Crystal; Case; Functional; Result
Cu(C6H6NO6)(H2O)²⁻ (aq); "roughly tetrahedral, singlet, ligand bound by 1 amine N and 2 carboxyl O; ligand, in any protonation state: nitrilotriacetate"; ωB97M-V/SMD//B3LYP-D4 with no outer waters; "IAO net charge q(Cu) 0.72 e; intrinsic atomic orbital charge on the nitrilotriacetate ligand -2.70 e; IAO charge on the water ligand -0.02 e; most positive IAO partial charge among the hydrogen atoms 0.418 e"
aqueous [Cu(C3H6NO2)(H2O)4]⁺ ion; "octahedral, doublet, ligand bound by 1 amine N and 1 carboxyl O; ligand, in any protonation state: L-alaninate"; ωB97M-V/SMD//B3LYP-D4 with no outer waters; "IAO net charge q(Cu) 1.40 e; intrinsic atomic orbital charge on the L-alaninate ligand -0.66 e; mean IAO partial charge on the H₂O ligands 0.06 e; most positive IAO partial charge among the hydrogen atoms 0.438 e; atomic spin population of copper 0.74"
[Cu(C4H4O6)(H2O)2]− in water; "roughly seesaw, singlet, ligand bound by 2 alcohol OH, protonated at coordinated alcohol O ×2; ligand, in any protonation state: L-tartrate"; ωB97M-V/SMD//B3LYP-D4 with no outer waters; "IAO net charge q(Cu) 0.73 e; intrinsic atomic orbital charge on the L-tartrate ligand -1.73 e; mean IAO partial charge on the H₂O ligands 0.00 e; most positive IAO partial charge among the hydrogen atoms 0.427 e"
aqueous [Cu(NH3)3(H2O)2]²⁺; square pyramidal, doublet; ωB97M-V/SMD//B3LYP-D4 with no outer waters; "IAO net charge q(Cu) 1.38 e; average net charge per ammonia ligand from IAO population analysis 0.17 e; mean IAO partial charge on the H₂O ligands 0.06 e; most positive IAO partial charge among the hydrogen atoms 0.436 e; atomic spin population of copper 0.70"
[Cu(C2H3N)(H2O)5]2+ in water; "octahedral, doublet, ligand bound by 1 N; ligand, in any protonation state: acetonitrile"; ωB97M-V/SMD//B3LYP-D4 with no outer waters; "IAO net charge q(Cu) 1.47 e; intrinsic atomic orbital charge on the acetonitrile ligand 0.14 e; mean IAO partial charge on the H₂O ligands 0.08 e; most positive IAO partial charge among the hydrogen atoms 0.441 e; atomic spin population of copper 0.80"
aqueous [Cu(C7H6N2)(H2O)2]⁺ ion; "distorted T-shaped, singlet, ligand bound by 1 ring N, protonated at ring N; ligand, in any protonation state: benzimidazole"; ωB97M-V/SMD//B3LYP-D4 with no outer waters; "IAO net charge q(Cu) 0.72 e; intrinsic atomic orbital charge on the benzimidazole ligand 0.15 e; mean IAO partial charge on the H₂O ligands 0.07 e; most positive IAO partial charge among the hydrogen atoms 0.441 e"